Simulation summary

1. amorphous SiO2 with 4.1 OH per nm², reaction [C6H4N3]* + RuO4 → [C6H4N3]O2RuO2* at a full inhibitor layer of benzotriazole (bound by benzotriazole + OH* → C6H4N3* + H2O; 2.1 per nm²), less one molecule per cell,, 1.45 nm² cell, gas at 10 Pa: transition-state theory on HSE06-D3(BJ)//r2SCAN+rVV10 (remark: not checked against measurements; a higher saddle may lie on the way; an unconfirmed saddle; one patch of a glass that a learned potential made; the reference layer relaxed to a lower form; the slab has a lower form; with estimated vibrations) Arrhenius activation energy of the surface reaction starting from the adsorbed state at 250 °C 0.71 eV, log10 of the forward rate constant from the adsorbed state (s⁻¹) at 250 °C 5.2, log10 of the rate constant of the reverse reaction in s⁻¹ at 250 °C -5.2, lg(rf / s⁻¹) per site, reverse reaction excluded, T = 250 °C -1.9